First-principles data

defect chalcopyrite CdIn2Te4, at 600 K by r2SCAN+rVV10 → median phonon MFP for thermal transport 26 nm, median heat-carrier speed 1.4 km/s, median τ_ph (heat carriers) 16 ps
Nb5Si3B (P63/mcm) by r²SCAN → electrical resistivity along the a axis at 300 K 42 micro-ohm cm, ρ_c(300 K) 35 micro-ohm cm
sinoite (Si2ON2) by r²SCAN → Fröhlich coupling constant α for electrons 1.09, electron polaron binding energy E_p 129 meV, electron polaron mass 0.57 m_e, Frohlich coupling strength for holes 2.77, E_bind of the hole polaron 338 meV, m_pol (holes) 5.1 m_e
CsBeF3 (Pnma), electrons by r2SCAN + spin-orbit coupling → absolute Seebeck coefficient S(T = 600 K) at doping level N = 1e+18 cm⁻³ -502 μV K⁻¹, absolute Seebeck coefficient S(T = 600 K) at doping level N = 1e+19 cm⁻³ -306 μV K⁻¹, absolute Seebeck coefficient S(T = 600 K) at doping level N = 1e+20 cm⁻³ -132 μV K⁻¹